First-principles data

compound	symmetry	functional	nearest-neighbour Hf–Mn distance [angstrom]	nearest-neighbour Hf–Pt distance [angstrom]
Hf2MnPt	P4/mmm	DFT-r2SCAN	2.85	2.85